PBE0-D3(BJ)//ωB97X-D3(BJ) gives the gas-phase dissociation ZnEt(vinyl) → ZnEt + C2H3 (remark: not checked against measurements) an energy required to break the bond at T = 0 K of 3.26 eV. PBE0-D3(BJ)//ωB97X-D3(BJ) gives the gas-phase dissociation Ge(NMe2)3 → Ge(NMe2)2 + NMe2 (remark: not checked against measurements) an energy required to break the bond at T = 0 K of 1.06 eV. PBE0-D3(BJ)//ωB97X-D3(BJ) gives the reaction CFClBr(g) → CClBr(g) + F(g) (remark: not checked against measurements) an energy required to break the bond at T = 0 K of 4.36 eV. r2SCAN-D4//ωB97X-D3(BJ) gives the gas-phase dissociation GaMe2(SH) → GaMe(SH) + CH3 (remark: not checked against measurements) an energy required to break the bond at T = 0 K of 2.93 eV. PBE0-D3(BJ)//ωB97X-D3(BJ) predicts that the gas-phase dissociation GeCl3(StBu) → GeCl2(StBu) + Cl (remark: not checked against measurements) has an energy required to break the bond at T = 0 K of 3.70 eV. CCSD(T)//ωB97X-D3(BJ) gives the gas-phase dissociation Ru(CO)(NH3) → Ru(CO) + NH3 (remark: not checked against measurements) an energy required to break the bond at T = 0 K of 1.27 eV. PBE0-D3(BJ)//ωB97X-D3(BJ) gives the reaction PbS<sub>2</sub>(g) → PbS(g) + S(g) (remark: not checked against measurements) an energy required to break the bond at T = 0 K of 1.87 eV. B2GP-PLYP-D3(BJ)//ωB97X-D3(BJ) gives the reaction MoH(CO)2(g) → Mo(CO)2(g) + H(g) (remark: not checked against measurements; a ground state's spin is unsure) an energy required to break the bond at T = 0 K of 2.72 eV.